Calculated properties

Crystal  Symmetry  System  Theory  Scattering efficiency S of the strongest band at Raman shifts from 120 to 400 cm⁻¹ [10⁻⁹ per cm and steradian]  Total Raman dS/dΩ (non-LO modes, 120–400 cm⁻¹) [10⁻⁹ per cm and steradian]  Area of the dominant Raman band in the 120–400 cm⁻¹ window normalised to the whole-spectrum area [%]  Maximum phonon frequency ω_max at the Gamma point (no NAC) [cm⁻¹]
Ba4ThTi3O12  R3m  window: 120 400  DFT-PBEsol  101.4  593.9  5  769
K2Nb4O11  R3c  window: 120 400  DFT-r2SCAN  200.2  1157.4  5  878